Calculated properties

transition-state theory on optB88-vdW//r2SCAN+rVV10 run on amorphous HfO2 surface with an OH density of 6.7 nm⁻², reaction C5H13O3Si* + H* → C5H14O3Si at a full inhibitor layer of trimethoxy(propyl)silane (bound by Si(nPr)(OMe)3 + H* → SiC5H13O2* + CH4O; 2.5 per nm²), 1.19 nm² of surface per supercell (remark: r2SCAN+rVV10 missed its lab check on layers' densities and losses; a higher saddle may lie on the way; one patch of a glass that a learned potential made; the loss may only thin the layer) finished: log10 of the net rate per site in s⁻¹, ignoring competing reactions (150 °C) = -4.5, log10 of the net rate per site in s⁻¹, ignoring competing reactions (250 °C) = 0.5, log10 of the net rate per site in s⁻¹, ignoring competing reactions (350 °C) = 3.9, log10 of the net rate per site in s⁻¹, ignoring competing reactions (450 °C) = 6.3
transition-state theory on optB88-vdW//r2SCAN+rVV10 run on clean Ru(0001), reaction C6H18NSi2* + H2O → SiMe3(NHSiMe3) + OH* at a full inhibitor layer of hexamethyldisilazane (bound by SiMe3(NHSiMe3) → Si2C6H18N* + ½ H2; 1.9 per nm²), 1.57 nm² surface unit cell, gas-phase pressure of 10 Pa (remark: r2SCAN+rVV10 missed its lab check on layers' densities and losses; the loss may only thin the layer) finished: log10 of the net rate per site in s⁻¹, ignoring competing reactions (150 °C) = -2.1, log10 of the net rate per site in s⁻¹, ignoring competing reactions (250 °C) = -1.5, log10 of the net rate per site in s⁻¹, ignoring competing reactions (350 °C) = -1.0, log10 of the net rate per site in s⁻¹, ignoring competing reactions (450 °C) = -0.7
transition-state theory on rev-vdW-DF2//r2SCAN+rVV10 run on tungsten (110) surface with an ordered (2×1) oxygen adlayer in three-fold hollows at half-monolayer coverage, reaction MoF6 → MoF5* + F*, 1.13 nm² surface unit cell, gas-phase pressure of 10 Pa (remark: this method missed its lab check on sticking probabilities; includes a rearrangement of the surface; other bonds change too; the product can fall back, so it assumes a further step that takes 1 s) finished: log10 of the net rate per site in s⁻¹, ignoring competing reactions (150 °C) = 0.3, log10 of the net rate per site in s⁻¹, ignoring competing reactions (250 °C) = -1.6, log10 of the net rate per site in s⁻¹, ignoring competing reactions (350 °C) = -3.4, log10 of the net rate per site in s⁻¹, ignoring competing reactions (450 °C) = -4.7
transition-state theory on rev-vdW-DF2//r2SCAN+rVV10 run on amorphous SiO2 with 4.1 F per nm², reaction Mo(CO)6 → Mo(CO)5* + CO, 1.45 nm² cell, gas at 10 Pa (remark: this method missed its lab check on sticking probabilities; one patch of a glass that a learned potential made; the saddle may be that of another motion; the slab has a lower form) finished: log10 of the net rate per site in s⁻¹, ignoring competing reactions (150 °C) = -12.8, log10 of the net rate per site in s⁻¹, ignoring competing reactions (250 °C) = -10.1, log10 of the net rate per site in s⁻¹, ignoring competing reactions (350 °C) = -8.3, log10 of the net rate per site in s⁻¹, ignoring competing reactions (450 °C) = -7.0
transition-state theory on r2SCAN+rVV10 run on Cu2O(100) with a bridging OH density of 5.6 nm⁻², as a model of the native oxide on Cu, reaction O-H* + Ru(chd)(CO)3 → O-Ru(CO)3(chd·H)* (Ru(chd)(CO)3 = tricarbonyl(1,3-cyclohexadiene)ruthenium), 1.43 nm² surface unit cell, gas-phase pressure of 10 Pa (remark: this method missed its lab check on sticking probabilities; a lower path may exist; the product can fall back, so it assumes a further step that takes 1 s; with estimated vibrations) finished: log10 of the net rate per site in s⁻¹, ignoring competing reactions (150 °C) = -11.2, log10 of the net rate per site in s⁻¹, ignoring competing reactions (250 °C) = -11.9, log10 of the net rate per site in s⁻¹, ignoring competing reactions (350 °C) = -12.3, log10 of the net rate per site in s⁻¹, ignoring competing reactions (450 °C) = -12.6
transition-state theory on optB88-vdW//r2SCAN+rVV10 run on amorphous Al2O3 surface with an OH density of 7.2 nm⁻², reaction O-H* + Mo(NtBu)2(NMe2)2 → O-Mo(NtBu)2(NMe2)* + HNMe2 (Mo(NtBu)2(NMe2)2 = bis(tert-butylimido)bis(dimethylamido)molybdenum) at a full inhibitor layer of bis(dimethylamino)dimethylsilane (bound by SiMe2(NMe2)2 + H* → SiC4H12N* + C2H7N; 1.8 per nm²), less one molecule per cell,, 1.11 nm² surface unit cell, gas-phase pressure of 10 Pa (remark: not checked against measurements; crowded by its periodic images; from a constrained structure, not a true saddle; one patch of a glass that a learned potential made; the slab has a lower form; the top may be a constrained point on the way into the layer; with estimated vibrations) finished: log10 of the net rate per site in s⁻¹, ignoring competing reactions (150 °C) = 1.8, log10 of the net rate per site in s⁻¹, ignoring competing reactions (250 °C) = 2.7, log10 of the net rate per site in s⁻¹, ignoring competing reactions (350 °C) = 1.7
transition-state theory on r2SCAN+rVV10 run on silicon (100) surface, 2×1 dimer reconstruction, with one hydrogen atom on each dimer atom, reaction Si-H* + Si3H8 → Si-SiH(SiH3)2* + H2, 1.18 nm² surface unit cell, gas-phase pressure of 10 Pa (remark: this method missed its lab check on sticking probabilities; with estimated vibrations) finished: log10 of the net rate per site in s⁻¹, ignoring competing reactions (150 °C) = -23.6, log10 of the net rate per site in s⁻¹, ignoring competing reactions (250 °C) = -19.0, log10 of the net rate per site in s⁻¹, ignoring competing reactions (350 °C) = -15.9, log10 of the net rate per site in s⁻¹, ignoring competing reactions (450 °C) = -13.6
transition-state theory on rev-vdW-DF2//r2SCAN+rVV10 run on clean Cu(111), reaction RuCp2 → C10H9Ru* + H* (by C-H scission; RuCp2 = bis(cyclopentadienyl)ruthenium) at a full inhibitor layer of butylphosphonic acid (bound by BuPO3H2 → PC4H10O3* + ½ H2; 5.4 per nm²), 1.48 nm² surface unit cell, gas-phase pressure of 10 Pa (remark: not checked against measurements; a surface atom is drawn up, over an unknown barrier; an inhibitor lifts off the surface, over an unknown barrier; from a constrained structure, not a true saddle; includes a rearrangement of the surface; the final products' energy is unknown; the inhibitors move aside, over an unknown barrier; with estimated vibrations) finished: log10 of the net rate per site in s⁻¹, ignoring competing reactions (150 °C) = -39.4, log10 of the net rate per site in s⁻¹, ignoring competing reactions (250 °C) = -31.8, log10 of the net rate per site in s⁻¹, ignoring competing reactions (350 °C) = -26.6
transition-state theory on rev-vdW-DF2//r2SCAN+rVV10 run on NH2/NH-terminated amorphous Si3N4 (4.3 NH2/nm², 4.3 NH/nm²), reaction [C5H7O2]* + HfI4 → I* + [C5H7O2]HfI3 at a full inhibitor layer of acetylacetone (enol) (bound by Hacac + NH2* → C5H7O2* + NH3; 3.4 per nm²), 1.16 nm² surface unit cell, gas-phase pressure of 10 Pa (remark: not checked against measurements; a higher saddle may lie on the way; its edge-sharing tetrahedra may be unusually reactive; one patch of a glass that a learned potential made; the slab has a lower form; with estimated vibrations) finished: log10 of the net rate per site in s⁻¹, ignoring competing reactions (150 °C) = -33.6, log10 of the net rate per site in s⁻¹, ignoring competing reactions (250 °C) = -27.7, log10 of the net rate per site in s⁻¹, ignoring competing reactions (350 °C) = -23.7
transition-state theory on rev-vdW-DF2//r2SCAN+rVV10 run on bare TiN(100) slab, reaction MoF6 → MoF6* (between the inhibitors) at a full inhibitor layer of aniline (bound by aniline → C6H6N* + ½ H2; 4.5 per nm²), 1.78 nm² surface unit cell, gas-phase pressure of 10 Pa (remark: not checked against measurements; from a constrained structure, not a true saddle; the adsorbed precursor is ionized, so this holds only at about one per cell; the top may be a constrained point on the way into the layer; with estimated vibrations) finished: log10 of the net rate per site in s⁻¹, ignoring competing reactions (250 °C) = -8.7, log10 of the net rate per site in s⁻¹, ignoring competing reactions (400 °C) = -6.6, log10 of the net rate per site in s⁻¹, ignoring competing reactions (550 °C) = -6.4
transition-state theory on optB88-vdW//r2SCAN+rVV10 run on clean Pt(111), reaction Mo(cht)(CO)3 → Mo(cht)(CO)2* + CO* (Mo(cht)(CO)3 = tricarbonyl(cycloheptatriene)molybdenum), 1.07 nm² surface unit cell, gas-phase pressure of 10 Pa (remark: r2SCAN+rVV10 missed its lab check on sticking probabilities; a lower, reacted state exists; crowded by its periodic images; its electronic state is in doubt; the adsorbed molecule has a nearly broken bond; the product can fall back, so it assumes a further step that takes 1 s) finished: log10 of the net rate per site in s⁻¹, ignoring competing reactions (150 °C) = 1.1, log10 of the net rate per site in s⁻¹, ignoring competing reactions (250 °C) = 1.2, log10 of the net rate per site in s⁻¹, ignoring competing reactions (350 °C) = 1.3, log10 of the net rate per site in s⁻¹, ignoring competing reactions (450 °C) = 1.4
transition-state theory on rev-vdW-DF2//r2SCAN+rVV10 run on Ru(0001) surface covered by disordered RuO2 with 3.8 OH/nm² (Ru native-oxide model), reaction HfCl4 → HfCl3* + Cl* at a full inhibitor layer of acetic acid (bound by AcOH + OH* → C2H3O2* + H2O; 3.8 per nm²), less one molecule per cell,, 1.57 nm² surface unit cell, gas-phase pressure of 10 Pa (remark: not checked against measurements; its electronic state is in doubt; one patch of a glass that a learned potential made; the product can fall back, so it assumes a further step that takes 1 s; the reference layer relaxed to a lower form; with estimated vibrations) finished: log10 of the net rate per site in s⁻¹, ignoring competing reactions (150 °C) = -4.9, log10 of the net rate per site in s⁻¹, ignoring competing reactions (250 °C) = -5.5, log10 of the net rate per site in s⁻¹, ignoring competing reactions (350 °C) = -7.0
transition-state theory on rev-vdW-DF2//r2SCAN+rVV10 run on bare cubic TaN(100), distorted, reaction BuPO3H2 → O2P(OH)Bu* + H* (by O-H scission, with the H going to the surface's N; BuPO3H2 = butylphosphonic acid), 1.54 nm² surface unit cell, gas-phase pressure of 10 Pa (remark: this method missed its lab check on sticking probabilities; a structure isn't fully relaxed; an upper limit; its electronic state is in doubt; no saddle was found; the adsorbed molecule has all but reacted; the ideal slab's distortion is peculiar to this cell) finished: log10 of the net rate per site in s⁻¹, ignoring competing reactions (150 °C) = 4.3, log10 of the net rate per site in s⁻¹, ignoring competing reactions (250 °C) = 4.3, log10 of the net rate per site in s⁻¹, ignoring competing reactions (350 °C) = 4.3, log10 of the net rate per site in s⁻¹, ignoring competing reactions (450 °C) = 4.1
transition-state theory on ωB97M-V//r2SCAN+rVV10 run on hydroxylated monoclinic ZrO2(-111), with 4.5 bridging OH per nm², reaction O-H* + Mo(NtBu)2(NMe2)2 → O-Mo(NtBu)2(NMe2)* + HNMe2 (Mo(NtBu)2(NMe2)2 = bis(tert-butylimido)bis(dimethylamido)molybdenum), 1.33 nm² cell, gas at 10 Pa (remark: r2SCAN+rVV10 missed its lab check on sticking probabilities; a lower path may exist; includes a rearrangement of the surface) finished: log10 of the net rate per site in s⁻¹, ignoring competing reactions (150 °C) = 2.6, log10 of the net rate per site in s⁻¹, ignoring competing reactions (250 °C) = 4.0, log10 of the net rate per site in s⁻¹, ignoring competing reactions (350 °C) = 4.0, log10 of the net rate per site in s⁻¹, ignoring competing reactions (450 °C) = 3.0
transition-state theory on optB88-vdW//r2SCAN+rVV10 run on hydrogen-passivated Si0.5Ge0.5(100)-(2×1) surface with a single H on every dimer atom, reaction Si-H* + SiH3Me → Si-SiH2Me* + H2 (SiH3Me = methylsilane), 1.22 nm² surface unit cell, gas-phase pressure of 10 Pa (remark: r2SCAN+rVV10 missed its lab check on sticking probabilities; one random arrangement of the alloy; other bonds change too; with estimated vibrations) finished: log10 of the net rate per site in s⁻¹, ignoring competing reactions (150 °C) = -20.2, log10 of the net rate per site in s⁻¹, ignoring competing reactions (250 °C) = -16.1, log10 of the net rate per site in s⁻¹, ignoring competing reactions (350 °C) = -13.3, log10 of the net rate per site in s⁻¹, ignoring competing reactions (450 °C) = -11.3
transition-state theory on optB88-vdW//r2SCAN+rVV10 run on amorphous Ta2O5 surface with an OH density of 4.7 nm⁻², reaction O-H* + HfCpCl3 → O-Hf(C5H5)Cl2* + HCl (HfCpCl3 = trichloro(cyclopentadienyl)hafnium), 1.27 nm² surface unit cell, gas-phase pressure of 10 Pa (remark: r2SCAN+rVV10 missed its lab check on sticking probabilities; includes a surface proton's move; one patch of a glass that a learned potential made; other bonds change too; the slab has a lower form; with estimated vibrations) finished: log10 of the net rate per site in s⁻¹, ignoring competing reactions (150 °C) = 3.8, log10 of the net rate per site in s⁻¹, ignoring competing reactions (250 °C) = 4.1, log10 of the net rate per site in s⁻¹, ignoring competing reactions (350 °C) = 4.1, log10 of the net rate per site in s⁻¹, ignoring competing reactions (450 °C) = 4.0
transition-state theory on ωB97M-V//r2SCAN+rVV10 run on native oxide of tungsten, modeled as amorphous WO3 with 4.1 OH per nm², reaction pyridine → C5H5N(H)* (in which the surface's O-H bond parts, with what it took from the surface in brackets), 1.46 nm² surface unit cell, gas-phase pressure of 10 Pa (remark: r2SCAN+rVV10 missed its lab check on sticking probabilities; no saddle was found; one patch of a glass that a learned potential made; the product can fall back, so it assumes a further step that takes 1 s) finished: log10 of the net rate per site in s⁻¹, ignoring competing reactions (150 °C) = 2.7, log10 of the net rate per site in s⁻¹, ignoring competing reactions (250 °C) = -0.2, log10 of the net rate per site in s⁻¹, ignoring competing reactions (350 °C) = -2.2, log10 of the net rate per site in s⁻¹, ignoring competing reactions (450 °C) = -3.6
transition-state theory on optB88-vdW//r2SCAN+rVV10 run on bare TiC(100) slab, reaction BuSH → C4H9S* + H* (by C-H scission; BuSH = butanethiol), 1.21 nm² surface unit cell, gas-phase pressure of 10 Pa (remark: r2SCAN+rVV10 missed its lab check on sticking probabilities; the product can fall back, so it assumes a further step that takes 1 s; with estimated vibrations) finished: log10 of the net rate per site in s⁻¹, ignoring competing reactions (150 °C) = -15.4, log10 of the net rate per site in s⁻¹, ignoring competing reactions (250 °C) = -15.1, log10 of the net rate per site in s⁻¹, ignoring competing reactions (350 °C) = -14.9, log10 of the net rate per site in s⁻¹, ignoring competing reactions (450 °C) = -14.7
transition-state theory on optB88-vdW//r2SCAN+rVV10 run on clean Mo(110), reaction Ru(chd)(CO)3 → Ru(CO)3* + chd* (Ru(chd)(CO)3 = tricarbonyl(1,3-cyclohexadiene)ruthenium), 1.12 nm² surface unit cell, gas-phase pressure of 10 Pa (remark: r2SCAN+rVV10 missed its lab check on sticking probabilities; crowded by its periodic images; from a constrained structure, not a true saddle; with estimated vibrations) finished: log10 of the net rate per site in s⁻¹, ignoring competing reactions (150 °C) = 1.8, log10 of the net rate per site in s⁻¹, ignoring competing reactions (250 °C) = 3.7, log10 of the net rate per site in s⁻¹, ignoring competing reactions (350 °C) = 3.6, log10 of the net rate per site in s⁻¹, ignoring competing reactions (450 °C) = 3.2